Simulation summary

| compound | space group | functional | lowest optical phonon at the zone centre (negative if imaginary) [cm⁻¹] |
|---|---|---|---|
| AgCuF6 | R-3 | r2SCAN | 132.7 |
| ScNi₂Cu₄ | I4/mmm | PET-OMat-S (machine-learned potential) | 101.7 |